Simulation summary

When a substitutional Sn impurity at the P site (Sn_P) in GaP (charge 0, spin 1/2, about C1 symmetry, nucleus: P with 4 Ga at 2.36 to 2.38 Å, 3.82 Å from the atom with the most spin) is calculated with HSE06 (remark: the isotropic part lacks core polarization), the isotropic ³¹P hyperfine coupling constant is 48.4 MHz and the dipolar ³¹P hyperfine coupling T (A∥ = A_iso + 2T) is 20.3 MHz. When the vacancy-H pair (V_In–H_i) in InP (charge -1, spin 1/2, about Cs symmetry, nucleus: P with 3 In at 2.56 Å, with the most spin) is calculated with PBEsol on HSE06 geometries (remark: the isotropic part lacks core polarization; in a test radical the isotropic part was over 25% off the all-electron value), the isotropic ³¹P hyperfine coupling constant is 205 MHz and the dipolar ³¹P hyperfine coupling T (A∥ = A_iso + 2T) is 177 MHz.